Simulation summary

compound & space group & theory & result \\
\hline
(21$\bar{1}$) Ag$_{3}$AuCd surface & #11 & r2SCAN & surface energy 0.94 J/m² \\
BiCa$_{2}$FeS$_{5}$ & #62 & r²SCAN+rVV10 & density 4.11 g/cm³; energy above competing phases 127 meV/atom; cohesive energy 4.29 eV/atom \\
MoSc & #129 & r2SCAN & density 5.99 g/cm³; energy above competing phases 19 meV/atom; cohesive energy 4.81 eV/atom; states at Fermi level 0.68 per eV per atom \\
Nd2Ir & Pnma & r2SCAN & density 9.96 g/cm³; energy above competing phases -3 meV/atom; states at Fermi level 0.72 per eV per atom \\